Relaxed structures from a DFT study of N2H4 adsorbed on Rh(211) precovered with 5.6 Cl per nm²

They can include metastable forms and reference structures, such as a clean host or a free molecule. Learned potentials proposed many of the starting structures, and made any amorphous part.

A slab (Cl6H4N2Rh72), relaxed in rev-vdW-DF2 with the first 36 atoms held:
84
Lattice="10.4379 0 0 -2.0876 10.227 0 0 0 25" pbc="T T F"
Rh 9.394 0.852 6
Rh 7.307 2.557 6
Rh 5.219 4.261 6
Rh 3.131 5.966 6
Rh 1.044 7.67 6
Rh -1.044 9.375 6
Rh 3.479 0 6.778
Rh 1.392 1.704 6.778
Rh -0.696 3.409 6.778
Rh 7.654 5.114 6.778
Rh 5.567 6.818 6.778
Rh 3.479 8.523 6.778
Rh 5.915 0.852 7.556
Rh 3.827 2.557 7.556
Rh 1.74 4.261 7.556
Rh -0.348 5.966 7.556
Rh 8.002 7.67 7.556
Rh 5.915 9.375 7.556
Rh 0 0 8.334
Rh 8.35 1.704 8.334
Rh 6.263 3.409 8.334
Rh 4.175 5.114 8.334
Rh 2.088 6.818 8.334
Rh 0 8.523 8.334
Rh 2.436 0.852 9.112
Rh 0.348 2.557 9.112
Rh 8.698 4.261 9.112
Rh 6.611 5.966 9.112
Rh 4.523 7.67 9.112
Rh 2.436 9.375 9.112
Rh 6.959 0 9.89
Rh 4.871 1.704 9.89
Rh 2.783 3.409 9.89
Rh 0.696 5.114 9.89
Rh -1.392 6.818 9.89
Rh 6.959 8.523 9.89
Rh 9.392 0.841 10.64
Rh 7.296 2.553 10.639
Rh 5.217 4.25 10.639
Rh 3.121 5.961 10.64
Rh 1.041 7.66 10.643
Rh -1.053 9.37 10.643
Rh 9.728 3.388 11.406
Rh 5.549 6.801 11.406
Rh 1.374 10.206 11.404
Rh 1.38 1.689 11.462
Rh 7.643 5.1 11.457
Rh 3.466 8.508 11.463
Rh 5.904 0.84 12.215
Rh 3.817 2.544 12.215
Rh 1.741 4.258 12.195
Rh -0.342 5.962 12.212
Rh 7.997 7.676 12.212
Rh 5.911 9.375 12.195
Rh 8.34 1.701 12.971
Rh 6.265 3.412 13.01
Rh 4.173 5.104 12.971
Rh 2.079 6.813 13.013
Rh -0.009 8.511 12.966
Rh 8.346 10.218 13.013
Rh 0.336 2.509 13.728
Rh 8.668 4.256 13.718
Rh 6.611 5.935 13.718
Rh 4.478 7.65 13.728
Rh 2.435 0.829 13.783
Rh 2.411 9.37 13.784
Rh 4.929 1.776 14.443
Rh 6.957 0.048 14.46
Rh 2.83 3.417 14.46
Rh 0.73 5.195 14.485
Rh -1.365 6.852 14.455
Rh 7.032 8.573 14.486
Cl 9.639 3.353 15.707
Cl 5.531 6.705 15.707
N 1.565 9.287 15.734
N 0.43 10.213 15.733
H 1.203 8.354 16.002
H -0.412 9.672 16
Cl 2.334 4.873 16.224
Cl 6.394 10.08 16.225
H 2.724 0.726 16.424
H 2.248 9.638 16.426
Cl -0.919 7.41 16.639
Cl 4.935 1.777 16.751

A slab (Cl6H4N2Rh72), relaxed in rev-vdW-DF2 with the first 36 atoms held:
84
Lattice="10.4379 0 0 -2.0876 10.227 0 0 0 25" pbc="T T F"
Rh 9.394 0.852 6
Rh 7.307 2.557 6
Rh 5.219 4.261 6
Rh 3.131 5.966 6
Rh 1.044 7.67 6
Rh -1.044 9.375 6
Rh 3.479 0 6.778
Rh 1.392 1.704 6.778
Rh -0.696 3.409 6.778
Rh 7.654 5.114 6.778
Rh 5.567 6.818 6.778
Rh 3.479 8.523 6.778
Rh 5.915 0.852 7.556
Rh 3.827 2.557 7.556
Rh 1.74 4.261 7.556
Rh -0.348 5.966 7.556
Rh 8.002 7.67 7.556
Rh 5.915 9.375 7.556
Rh 0 0 8.334
Rh 8.35 1.704 8.334
Rh 6.263 3.409 8.334
Rh 4.175 5.114 8.334
Rh 2.088 6.818 8.334
Rh 0 8.523 8.334
Rh 2.436 0.852 9.112
Rh 0.348 2.557 9.112
Rh 8.698 4.261 9.112
Rh 6.611 5.966 9.112
Rh 4.523 7.67 9.112
Rh 2.436 9.375 9.112
Rh 6.959 0 9.89
Rh 4.871 1.704 9.89
Rh 2.783 3.409 9.89
Rh 0.696 5.114 9.89
Rh -1.392 6.818 9.89
Rh 6.959 8.523 9.89
Rh 5.213 4.252 10.632
Rh 3.121 5.96 10.636
Rh 1.044 7.661 10.639
Rh -1.058 9.369 10.635
Rh 9.383 0.841 10.651
Rh 7.309 2.541 10.668
Rh 1.389 1.679 11.431
Rh 9.722 3.4 11.417
Rh 7.632 5.103 11.444
Rh 5.545 6.8 11.401
Rh 1.379 10.208 11.396
Rh 3.465 8.503 11.454
Rh 5.908 0.845 12.193
Rh 3.822 2.541 12.21
Rh 1.723 4.246 12.21
Rh -0.335 5.975 12.214
Rh 8.005 7.669 12.195
Rh 5.906 9.371 12.234
Rh 8.346 1.736 13.045
Rh 6.257 3.427 13.002
Rh 4.164 5.092 12.967
Rh 2.085 6.802 12.997
Rh -0.013 8.508 12.954
Rh -2.072 10.187 12.979
Rh 0.373 2.536 13.731
Rh 8.68 4.295 13.711
Rh 6.57 5.934 13.707
Rh 4.473 7.654 13.711
Rh 2.457 0.828 13.762
Rh 2.389 9.347 13.76
Rh 4.909 1.782 14.436
Rh 2.838 3.402 14.454
Rh 0.725 5.136 14.502
Rh -1.337 6.857 14.492
Rh 6.958 8.589 14.475
Rh 4.834 10.199 14.475
Cl 9.297 1.563 15.329
N 2.566 0.039 15.729
Cl 5.459 6.779 15.718
N 1.497 9.216 15.691
H 1.029 8.303 15.812
Cl 9.105 4.936 16.033
H -0.428 9.845 16.03
Cl 2.262 4.689 16.312
Cl 8.521 8.38 16.315
H 2.868 0.764 16.393
Cl 5.92 0.988 16.44
H 2.197 9.384 16.431

A slab (Cl6H4N2Rh72), relaxed in rev-vdW-DF2 with the first 36 atoms held:
84
Lattice="10.4379 0 0 -2.0876 10.227 0 0 0 25" pbc="T T F"
Rh 9.394 0.852 6
Rh 7.307 2.557 6
Rh 5.219 4.261 6
Rh 3.131 5.966 6
Rh 1.044 7.67 6
Rh -1.044 9.375 6
Rh 3.479 0 6.778
Rh 1.392 1.704 6.778
Rh -0.696 3.409 6.778
Rh 7.654 5.114 6.778
Rh 5.567 6.818 6.778
Rh 3.479 8.523 6.778
Rh 5.915 0.852 7.556
Rh 3.827 2.557 7.556
Rh 1.74 4.261 7.556
Rh -0.348 5.966 7.556
Rh 8.002 7.67 7.556
Rh 5.915 9.375 7.556
Rh 0 0 8.334
Rh 8.35 1.704 8.334
Rh 6.263 3.409 8.334
Rh 4.175 5.114 8.334
Rh 2.088 6.818 8.334
Rh 0 8.523 8.334
Rh 2.436 0.852 9.112
Rh 0.348 2.557 9.112
Rh 8.698 4.261 9.112
Rh 6.611 5.966 9.112
Rh 4.523 7.67 9.112
Rh 2.436 9.375 9.112
Rh 6.959 0 9.89
Rh 4.871 1.704 9.89
Rh 2.783 3.409 9.89
Rh 0.696 5.114 9.89
Rh -1.392 6.818 9.89
Rh 6.959 8.523 9.89
Rh 7.303 2.554 10.628
Rh 5.215 4.255 10.633
Rh 3.119 5.955 10.643
Rh 1.043 7.66 10.634
Rh 9.392 0.829 10.66
Rh -1.069 9.375 10.67
Rh 9.732 3.386 11.399
Rh 5.549 6.798 11.399
Rh 3.468 8.507 11.449
Rh 1.372 10.201 11.402
Rh 1.386 1.686 11.471
Rh 7.642 5.096 11.454
Rh 5.891 0.858 12.206
Rh 3.843 2.541 12.211
Rh 1.736 4.264 12.209
Rh -0.345 5.964 12.185
Rh 8.012 7.659 12.201
Rh 5.898 9.382 12.196
Rh 8.341 1.704 12.969
Rh 6.271 3.408 12.98
Rh 4.171 5.104 12.977
Rh 2.077 6.806 13.011
Rh 0.002 8.511 12.965
Rh 0.02 0.014 13.126
Rh 0.359 2.564 13.708
Rh 8.651 4.242 13.724
Rh 6.619 5.92 13.711
Rh 4.472 7.64 13.702
Rh 2.485 0.822 13.784
Rh 2.418 9.353 13.761
Rh 2.784 3.465 14.433
Rh -1.387 6.855 14.446
Rh 4.896 10.211 14.416
Rh 4.966 1.812 14.516
Rh 0.772 5.169 14.48
Rh 6.904 8.45 14.483
Cl 7.972 10.214 15.596
Cl 9.704 3.387 15.722
N 1.692 9.296 15.742
N 2.676 0.016 15.761
Cl 5.585 6.806 15.753
H 1.333 8.357 16.007
H -0.295 9.77 16.021
Cl 0.061 6.634 16.318
H 2.879 0.785 16.421
H 2.433 9.616 16.387
Cl 6.339 0.899 16.451
Cl 3.795 3.029 16.455

A slab (Cl6H4N2Rh72), relaxed in rev-vdW-DF2 with the first 36 atoms held:
84
Lattice="10.4379 0 0 -2.0876 10.227 0 0 0 25" pbc="T T F"
Rh 9.394 0.852 6
Rh 7.307 2.557 6
Rh 5.219 4.261 6
Rh 3.131 5.966 6
Rh 1.044 7.67 6
Rh -1.044 9.375 6
Rh 3.479 0 6.778
Rh 1.392 1.704 6.778
Rh -0.696 3.409 6.778
Rh 7.654 5.114 6.778
Rh 5.567 6.818 6.778
Rh 3.479 8.523 6.778
Rh 5.915 0.852 7.556
Rh 3.827 2.557 7.556
Rh 1.74 4.261 7.556
Rh -0.348 5.966 7.556
Rh 8.002 7.67 7.556
Rh 5.915 9.375 7.556
Rh 0 0 8.334
Rh 8.35 1.704 8.334
Rh 6.263 3.409 8.334
Rh 4.175 5.114 8.334
Rh 2.088 6.818 8.334
Rh 0 8.523 8.334
Rh 2.436 0.852 9.112
Rh 0.348 2.557 9.112
Rh 8.698 4.261 9.112
Rh 6.611 5.966 9.112
Rh 4.523 7.67 9.112
Rh 2.436 9.375 9.112
Rh 6.959 0 9.89
Rh 4.871 1.704 9.89
Rh 2.783 3.409 9.89
Rh 0.696 5.114 9.89
Rh -1.392 6.818 9.89
Rh 6.959 8.523 9.89
Rh 9.388 0.84 10.637
Rh 7.298 2.552 10.634
Rh 5.219 4.256 10.628
Rh -1.051 9.37 10.637
Rh 3.112 5.957 10.655
Rh 1.05 7.643 10.675
Rh 1.377 1.692 11.446
Rh 9.728 3.386 11.401
Rh 5.549 6.803 11.402
Rh 1.373 10.201 11.402
Rh 7.642 5.099 11.454
Rh 3.464 8.509 11.472
Rh 5.902 0.853 12.212
Rh 3.817 2.544 12.18
Rh 1.752 4.249 12.213
Rh -0.36 5.97 12.202
Rh 7.991 7.681 12.209
Rh 5.913 9.378 12.187
Rh 8.338 1.704 12.967
Rh 6.258 3.414 12.987
Rh 4.185 5.105 12.965
Rh -0.015 8.518 12.966
Rh 8.34 10.218 13
Rh 2.096 6.84 13.107
Rh 0.337 2.499 13.71
Rh 8.661 4.258 13.71
Rh 6.615 5.929 13.715
Rh 4.525 7.684 13.731
Rh 2.409 0.819 13.764
Rh 2.41 9.421 13.791
Rh 4.938 1.772 14.434
Rh 2.795 3.403 14.445
Rh 6.949 0.082 14.464
Rh 0.631 5.057 14.492
Rh -1.367 6.86 14.457
Rh 7.033 8.592 14.486
Cl 2.314 6.358 15.503
N 2.455 0.038 15.728
Cl 5.682 6.746 15.742
Cl -0.694 3.442 15.754
N 1.538 9.391 15.759
H 1.224 8.436 16.017
H -0.453 9.683 15.985
Cl 6.367 10.142 16.231
H 2.588 0.809 16.4
Cl 4.035 2.759 16.403
H 2.201 9.733 16.466
Cl -1.062 7.555 16.635

A slab (Cl6H4N2Rh72), relaxed in rev-vdW-DF2 with the first 36 atoms held:
84
Lattice="10.4379 0 0 -2.0876 10.227 0 0 0 25" pbc="T T F"
Rh 9.394 0.852 6
Rh 7.307 2.557 6
Rh 5.219 4.261 6
Rh 3.131 5.966 6
Rh 1.044 7.67 6
Rh -1.044 9.375 6
Rh 3.479 0 6.778
Rh 1.392 1.704 6.778
Rh -0.696 3.409 6.778
Rh 7.654 5.114 6.778
Rh 5.567 6.818 6.778
Rh 3.479 8.523 6.778
Rh 5.915 0.852 7.556
Rh 3.827 2.557 7.556
Rh 1.74 4.261 7.556
Rh -0.348 5.966 7.556
Rh 8.002 7.67 7.556
Rh 5.915 9.375 7.556
Rh 0 0 8.334
Rh 8.35 1.704 8.334
Rh 6.263 3.409 8.334
Rh 4.175 5.114 8.334
Rh 2.088 6.818 8.334
Rh 0 8.523 8.334
Rh 2.436 0.852 9.112
Rh 0.348 2.557 9.112
Rh 8.698 4.261 9.112
Rh 6.611 5.966 9.112
Rh 4.523 7.67 9.112
Rh 2.436 9.375 9.112
Rh 6.959 0 9.89
Rh 4.871 1.704 9.89
Rh 2.783 3.409 9.89
Rh 0.696 5.114 9.89
Rh -1.392 6.818 9.89
Rh 6.959 8.523 9.89
Rh 9.386 0.839 10.64
Rh 7.294 2.543 10.637
Rh 5.216 4.255 10.629
Rh -1.049 9.372 10.636
Rh 3.106 5.958 10.663
Rh 1.04 7.652 10.66
Rh 1.368 1.692 11.443
Rh 9.724 3.387 11.401
Rh 5.553 6.797 11.402
Rh 3.482 8.498 11.433
Rh 1.37 10.211 11.419
Rh 7.638 5.097 11.457
Rh 5.91 0.861 12.202
Rh 3.818 2.542 12.187
Rh 1.75 4.246 12.201
Rh -0.358 5.976 12.198
Rh 7.985 7.682 12.209
Rh 5.933 9.365 12.212
Rh 8.345 1.701 12.974
Rh 6.259 3.406 12.991
Rh 4.178 5.102 12.968
Rh -0.002 8.527 12.983
Rh -2.085 10.218 12.993
Rh 2.106 6.844 13.089
Rh 0.352 2.524 13.707
Rh 8.658 4.25 13.706
Rh 6.595 5.92 13.729
Rh 4.528 7.663 13.725
Rh 2.445 9.412 13.695
Rh 2.41 0.81 13.819
Rh 6.916 0.062 14.447
Rh 2.804 3.427 14.437
Rh -1.361 6.803 14.425
Rh 4.904 1.714 14.451
Rh 0.661 5.077 14.496
Rh 7.057 8.644 14.568
Cl 1.958 6.801 15.498
Cl 5.429 6.583 15.697
Cl -0.634 3.449 15.765
N 2.002 0.371 15.854
H -0.955 10.04 15.9
H 1.818 1.269 16.322
Cl 4.101 2.899 16.345
H 0.971 8.951 16.277
Cl 6.185 10.212 16.288
Cl 8.611 7.883 16.41
H 3.86 0.159 16.572
N 0.871 9.9 16.66
